Computed values

a Si vacancy with added 4 H near the interface of Si3N4 on Si(001), 3.8 Å into the Si from interface 1
functional: hybrid DFT (HSE06)
remark: one site in one model
total spin moment in charge state +2: 0.00 μ_B

Ga_Si substitutional defect near the SiO₂/GaN interface, polar-face model, 3.5 Å into amorphous SiO₂ from interface 1 (Ga face, (0001), of GaN), site bonded to 4 O
functional: hybrid DFT (HSE06)
remark: one site in one model
total spin moment in charge state -1: 0.00 μ_B
distance from the Ga atom to its nearest bonded neighbor, O, in the -1 charge state: 1.817 angstrom
net atomic charge on the Ga atom from IAO population analysis, charge state -1: 1.21 e

S vacancy with added N near the interface of amorphous SiO₂ on monolayer MoS₂, interface 1, 1.5 Å deep in the monolayer MoS₂
functional: HSE06+D3(BJ)
remark: one site in one model
total spin moment in charge state 0: 1 μ_B
distance from the N atom to its nearest bonded neighbor, Mo, in the 0 charge state: 1.991 angstrom
net atomic charge on the N atom from IAO population analysis, charge state 0: -0.60 e
maximum Hirshfeld spin moment on a single atom (N), charge state 0: 0.34 μ_B

V_O–H pair near the amorphous Al₂O₃/β-Ga₂O₃(2̄01) heterointerface, 0.7 Å from interface 2 on the amorphous Al₂O₃ side
functional: hybrid DFT (HSE06)
remark: one site in one model; the passivant doesn't stay bonded at the defect; its depth differs with its charge
total spin moment in charge state +3: 0.00 μ_B
distance from the H atom to its nearest bonded neighbor, O, in the +3 charge state: 0.972 angstrom
net atomic charge on the H atom from IAO population analysis, charge state +3: 0.41 e

an In vacancy with added 2 H near the interface of amorphous HfO2 on amorphous In2O3, 3.0 Å into the amorphous In2O3 from interface 1
functional: hybrid DFT (HSE06)
remark: one site in one model
total spin moment in charge state -1: 0.00 μ_B

single F atom on free-standing monolayer 1H-MoS₂ with two S vacancies, one per face, as close together as possible, where it comes down on the surface
functional: rev-vdW-DF2 on r²SCAN+rVV10 geometries
total spin magnetic moment: 1 μ_B

V_N + H near the Al₂SiO₅/GaN(0001) interface, interface 2 (Al₂SiO₅ on N-polar GaN(0001̄)), 0.8 Å into the GaN
functional: hybrid DFT (HSE06)
remark: one site in one model; the passivant doesn't stay bonded at the defect; its depth differs with its charge
total spin moment in charge state +2: 0.00 μ_B
distance from the H atom to its nearest bonded neighbor, O, in the +2 charge state: 1.008 angstrom
net atomic charge on the H atom from IAO population analysis, charge state +2: 0.40 e

O interstitial near the amorphous HfO₂/amorphous InGaZn₄O₇ interface, 4.0 Å deep in the amorphous InGaZn₄O₇ measured from interface #2, number of bonds: 1 to O for charge +2 e, 4 to Zn for charge -2 e
functional: hybrid DFT (HSE06)
remark: one site in one model
total spin moment in charge state -2: 0.00 μ_B
distance from the O atom to its nearest bonded neighbor, Zn, in the -2 charge state: 1.948 angstrom
net atomic charge on the O atom from IAO population analysis, charge state -2: -1.42 e

C_O with added H near the a-SiO₂/a-InGaZnO₄ interface, 2.2 Å from interface 2 on the amorphous InGaZnO₄ side
functional: hybrid DFT (HSE06)
remark: one site in one model
total spin moment in charge state -1: 0.00 μ_B

O vacancy with added H near the Al₂O₃/4H-SiC(0001) interface, 0.8 Å into a-Al₂O₃ from interface 1, Al₂O₃/4H-SiC(0001) (Si face)
functional: hybrid DFT (HSE06)
remark: one site in one model
total spin moment in charge state +1: 0.00 μ_B
distance from the H atom to its nearest bonded neighbor, Si, in the +1 charge state: 1.524 angstrom
net atomic charge on the H atom from IAO population analysis, charge state +1: -0.17 e

V_Ga close to the coherent Al₀.₅Ga₀.₅N/GaN(0001) heterointerface, Al₀.₅Ga₀.₅N strained to GaN, 6.2 Å into the GaN from interface 1 (Ga-face (0001) GaN against Al₀.₅Ga₀.₅N), site bonded to 4 N
functional: hybrid DFT (HSE06)
remark: one site in one model; the defect moves or rebonds away from this site
total spin moment in charge state +3: 0.00 μ_B
shortest N-N distance across the vacancy in charge state +3: 1.53 angstrom

near-interface Si dangling bond (back bonds to two Si, one O) with S added, HfO₂/SiO₂ on Si(001), at a depth of 0.6 Å in Si, measured from interface 1 between its upper (001) face and SiO₂
functional: hybrid DFT (HSE06)
remark: one site in one model
total spin moment in charge state -1: 0.00 μ_B
distance from the S atom to its nearest bonded neighbor, Si, in the -1 charge state: 2.042 angstrom
net atomic charge on the S atom from IAO population analysis, charge state -1: -0.68 e

O vacancy plus H close to the interface between orthorhombic-phase HfO₂(100) and amorphous SiO₂, in o-HfO₂, 0.3 Å away from interface 1
functional: hybrid DFT (HSE06)
remark: one site in one model; the passivant doesn't stay bonded at the defect; its depth differs with its charge
total spin moment in charge state +2: 1 μ_B
distance from the H atom to its nearest bonded neighbor, O, in the +2 charge state: 0.973 angstrom
net atomic charge on the H atom from IAO population analysis, charge state +2: 0.41 e
maximum Hirshfeld spin moment on a single atom (Hf), charge state +2: 0.35 μ_B

Si vacancy near the interface of a SiO₂ layer on 4H-SiC(11̄00), site coordinated to 4 C in the 4H-SiC layer, at a distance of 5.6 Å from interface 2
functional: hybrid DFT (HSE06)
remark: one site in one model
total spin moment in charge state -2: 2 μ_B
shortest C-C distance across the vacancy in charge state -2: 3.29 angstrom
maximum Hirshfeld spin moment on a single atom (C), charge state -2: 0.55 μ_B

regular Ge-Ge bond with added NH near the interface of nitrided GeO2 on Ge(001), 1.1 Å deep in Ge, measured from interface 2
functional: hybrid DFT (HSE06)
remark: one site in one model; its rebonding leaves an atom further out short of a bond
total spin moment in charge state +2: 0.00 μ_B

Si dangling bond (backed by two Si and one O) with added O near the interface of SiO2 on Si0.75Ge0.25(001) strained to Si, Si₀.₇₅Ge₀.₂₅ side of interface 2, d = 0.8 Å
functional: hybrid DFT (HSE06)
remark: one site in one model; the passivant also bonds to other atoms
total spin moment in charge state 0: 1 μ_B
distance from the O atom to its nearest bonded neighbor, Si, in the 0 charge state: 1.671 angstrom
net atomic charge on the O atom from IAO population analysis, charge state 0: -0.89 e
maximum Hirshfeld spin moment on a single atom (Si), charge state 0: 0.36 μ_B

vacancy on a Se site near the interface of amorphous Al₂O₃ on monolayer WSe₂, monolayer WSe₂ side of interface 2, 1.5 Å in, site with 3 W neighbours
functional: HSE06+D3(BJ)
remark: one site in one model
total spin moment in charge state -1: 1 μ_B
shortest W-W distance across the vacancy in charge state -1: 3.04 angstrom
maximum Hirshfeld spin moment on a single atom (W), charge state -1: 0.48 μ_B

free-standing 2H-MoS₂ monolayer with an adsorbed Cs atom
functional: hybrid DFT (HSE06)
remark: a carrier spreads over the cell; such sites, shapes and spins missed their lab check
M_tot (spin only, q = 0): 1 μ_B
minimum Cs–S distance for defect charge 0: 3.44 angstrom
perpendicular height of the Cs atom above the sheet's outermost atomic plane for q = 0: 2.89 angstrom
Bader charge of the Cs atom in charge state 0: 0.91 e

Si vacancy near the SiO₂/relaxed Si₀.₅Ge₀.₅(001) interface, 1.8 Å into the Si0.5Ge0.5 from interface 2, at a site bonded to 1 Ge + 1 O + 2 Si
functional: hybrid DFT (HSE06)
remark: one site in one model
total spin moment in charge state -2: 0.00 μ_B
shortest O-Si distance across the vacancy in charge state -2: 1.70 angstrom

interstitial H at the interfaces of Si₃N₄ on both polar surfaces of GaN, 2.3 Å inside GaN from interface 1, where its (0001) Ga face meets Si₃N₄, bonds to 1 N in charge state +1 and to 2 Ga in charge state -1
functional: hybrid DFT (HSE06)
remark: one site in one model
total spin moment in charge state +1: 0.00 μ_B
distance from the H atom to its nearest bonded neighbor, N, in the +1 charge state: 1.008 angstrom
net atomic charge on the H atom from IAO population analysis, charge state +1: 0.26 e

Zn interstitial near the amorphous HfO₂/amorphous In₃GaZn₂O₈ interface, 0.2 Å into the amorphous HfO2 from interface 2, bonded to 4 O at charge +2
functional: hybrid DFT (HSE06)
remark: one site in one model
total spin moment in charge state +2: 0.00 μ_B
distance from the Zn atom to its nearest bonded neighbor, O, in the +2 charge state: 1.903 angstrom
net atomic charge on the Zn atom from IAO population analysis, charge state +2: 1.56 e

O_N point defect near the interface of SiO₂ on Si₃N₄, site in the amorphous Si₃N₄ film, 0.5 Å off interface 2, CN = 3 (Si)
functional: hybrid DFT (HSE06)
remark: one site in one model
total spin moment in charge state -1: 0.00 μ_B
distance from the O atom to its nearest bonded neighbor, Si, in the -1 charge state: 1.619 angstrom
net atomic charge on the O atom from IAO population analysis, charge state -1: -0.90 e

N on O's site near the interface of SiO2 on the polar faces of Al0.25Ga0.75N, 2.5 Å into the amorphous SiO2 from interface 2, the N face, (000-1), of Al0.25Ga0.75N against SiO2, at a site bonded to 2 Si
functional: hybrid DFT (HSE06)
remark: one site in one model
total spin moment in charge state +1: 0.00 μ_B
distance from the N atom to its nearest bonded neighbor, O, in the +1 charge state: 1.476 angstrom
net atomic charge on the N atom from IAO population analysis, charge state +1: -0.63 e

Si vacancy near the SiO₂/relaxed Si₀.₂₅Ge₀.₇₅(001) interface, 1.0 Å into the Si0.25Ge0.75 from interface 1, at a site bonded to 1 Ge + 1 O + 2 Si
functional: hybrid DFT (HSE06)
remark: one site in one model
total spin moment in charge state -1: 1 μ_B
shortest O-Si distance across the vacancy in charge state -1: 1.66 angstrom
maximum Hirshfeld spin moment on a single atom (Si), charge state -1: 0.53 μ_B

As dangling bond (backed by three Ga) with added OH near the interface of HfO2 on GaAs(110), 1.1-Å depth in GaAs relative to interface 2, where the lower (110) face of GaAs meets HfO₂
functional: hybrid DFT (HSE06)
remark: one site in one model; the passivant doesn't stay bonded at the defect; the defect moves or rebonds away from this site; its depth differs with its charge
total spin moment in charge state -1: 1 μ_B
maximum Hirshfeld spin moment on a single atom (As), charge state -1: 0.63 μ_B

S vacancy with added H near the interface of amorphous HfO₂ on monolayer WS₂, interface 1, 1.5 Å deep in the monolayer WS₂
functional: HSE06+D3(BJ)
remark: one site in one model
total spin moment in charge state -2: 1 μ_B
distance from the H atom to its nearest bonded neighbor, W, in the -2 charge state: 1.825 angstrom
net atomic charge on the H atom from IAO population analysis, charge state -2: -0.16 e
maximum Hirshfeld spin moment on a single atom (W), charge state -2: 0.51 μ_B

C_O with added H near the a-Al₂O₃/a-InGaZnO₄ interface, 0.1 Å from interface 2 on the amorphous InGaZnO₄ side
functional: hybrid DFT (HSE06)
remark: one site in one model; the defect moves or rebonds away from this site; its depth differs with its charge
total spin moment in charge state +3: 0.00 μ_B

As vacancy with 2 added H near the interface of Al₂O₃ on Ga-terminated GaAs(001), 1.7 Å into the GaAs from interface 1, its upper cation-terminated (001) face against Al₂O₃
functional: hybrid DFT (HSE06)
remark: one site in one model
total spin moment in charge state -2: 1 μ_B
maximum Hirshfeld spin moment on a single atom (Ga), charge state -2: 0.18 μ_B

O on N's site with added H near the interface of Al2O3 on GaN(0001), interface 2 (Al₂O₃ on N-polar GaN(0001̄)), 6.2 Å into the GaN
functional: hybrid DFT (HSE06)
remark: one site in one model; the passivant doesn't stay bonded at the defect
total spin moment in charge state 0: 0.00 μ_B

one O atom on free-standing graphene with a trivacancy, where it comes down on the surface
functional: r²SCAN+rVV10
remark: bonds of the sheet break open; an electronic state is unsure; the spin state depends on the k-mesh
total spin magnetic moment: 2 μ_B

near-interfacial V_Ge center in an Al₂O₃-on-Ge(001) stack, on the Ge side, 4.7 Å from interface 1 (Al₂O₃ on the top (001) face of Ge), site with 4 Ge nearest neighbors
functional: hybrid DFT (HSE06)
remark: one site in one model
total spin moment in charge state +1: 1 μ_B
shortest Ge-Ge distance across the vacancy in charge state +1: 3.30 angstrom
maximum Hirshfeld spin moment on a single atom (Ge), charge state +1: 0.34 μ_B

regular As-As bond with added 2 F near the interface of Al₂O₃ on As-terminated In₀.₅Ga₀.₅As(001), distance from interface 1 1.2 Å, within In₀.₅Ga₀.₅As, upper (001) face ending in As and adjoining Al₂O₃
functional: hybrid DFT (HSE06)
remark: one site in one model; the passivant doesn't stay bonded at the defect; the defect moves or rebonds away from this site
total spin moment in charge state 0: 0.00 μ_B